Calculated properties

diamond cubic Si [Fd-3m], interstitial Rh, charge 0, spin 1/2, about C2v symmetry, nucleus: Si with 4 Si at 2.34 to 2.36 Å, 4.84 Å from the atom with the most spin, mean of 2 alike
functional: PBEsol on HSE06 geometries
remark: not a gapped ground state in this method; sensitive to the k-mesh; the isotropic part lacks core polarization
Fermi-contact hyperfine coupling a for silicon-29: 2.46 MHz
silicon-29 dipolar hyperfine coupling constant (A∥ − A_iso)/2: 0.13 MHz

4H-carborundum, O on the C site complexed with an O interstitial, 4H polytype, charge +1, spin 1/2, on the hexagonal site of C, about Cs symmetry, nucleus: Si with 4 C at 1.86 to 1.89 Å, 2.97 Å from the atom with the most spin, mean of 2 alike
functional: DD-PBE0 on HSE06 geometries
remark: this charge is never the stable one; the isotropic part lacks core polarization
Fermi-contact hyperfine coupling a for silicon-29: -26.9 MHz
silicon-29 dipolar hyperfine coupling constant (A∥ − A_iso)/2: -1.36 MHz